Computed values

Within PBE, Co₃WSc₉P (P6₃/mmc) is found to have a formation energy per atom of -0.36 eV per atom. Within PBEsol, Nb₃TaAs₂Sb₂ (Pmm2) is found to have a formation energy per atom of -0.40 eV per atom. Within PBE, InSc₅N₆ (C2/m) (remark: doubtful: it includes the strain energy of another functional's geometry) is found to have a formation energy per atom of -1.53 eV per atom. Within r²SCAN, Pt₃PdZr₄Si₄ (Pm) (remark: doubtful: it includes the strain energy of another functional's geometry) is found to have a formation energy per atom of -1.20 eV per atom. SnMgO₂ (Pmm2) was studied in PBE+D3(BJ), where its formation energy per atom equals -1.79 eV per atom. Within PBE, CaGa2Se4 (I-4) is found to have a formation energy per atom of -0.97 eV per atom. Within r²SCAN, TiSiO₄ (I4₁md) (remark: doubtful: it includes the strain energy of another functional's geometry) is found to have a formation energy per atom of -3.05 eV per atom. Within r2SCAN+rVV10, RhAg3Sn4 (P2/m) (remark: doubtful: it includes the strain energy of another functional's geometry) is found to have a formation energy per atom of -0.08 eV per atom.